DFT results

## LiHg$_{2}$ (P6$_{2}$22), (0001) surface plane
DFT-r2SCAN results
surface energy per unit area: 0.33 J/m^2

## In3Ir5S12 (C2/c), temperature: 300
r2SCAN+rVV10 results
lattice thermal conductivity along the c axis at 300 K (BTE, r2SCAN): 10.64 W/(m K)

## WOF2 (I4/m)
r2SCAN+U results
formation energy: -2.38 eV atom⁻¹

## Al2(CN2)3 (R-3c)
r2SCAN, at 300 K with vibrations results
equilibrium volume at 300 K (r2SCAN + phonons): 10.75 Å3/atom

## Na$_{3}$Au$_{5}$S$_{4}$ (R$\bar{3}$m)
DFT-HSE06 results
κ$_{ph}$ at 300 K along the most thermally conductive direction, from the BTE at the HSE06 level: 1.90 W/(m K)

## HgGa$_{2}$SiAs$_{4}$ (I$\bar{4}$2m)
DFT-HSE06 results
mean atomic volume: 23.4 Å3/atom

## LiFeO2 (I-42d), temperature: 300
Boltzmann equation in PET-OMat, on a structure that the potential relaxed and DFT didn't results
directionally averaged lattice contribution to the thermal conductivity at 300 K (MLFF + BTE): 15.85 W/(m K)
κ$_{L}$ along the highest-κ$_{L}$ direction (BTE, MLIP, 300 K): 18.85 W/(m K)
smallest principal value of the MLIP-based BTE lattice thermal conductivity tensor at 300 K: 14.35 W/(m K)
max-to-min anisotropy ratio of the phonon thermal conductivity at 300 K from BTE calculations with a machine-learned force field: 1.31
κ$_{L}$,avg (300 K, isotopically pure, BTE, MLIP): 15.97 W/(m K)
mode-averaged relative phonon linewidth ⟨Γ/ω⟩ (MLFF + BTE, 300 K): 1.23 %

## α-Ta$_{3}$Ge
r2SCAN, with independent particles results
Im(ñ) of the film at 193 nm: 2.20
refractive index n of the film at 193 nm: 2.16
thickness needed to block 193 nm light to OD 3: 48 nm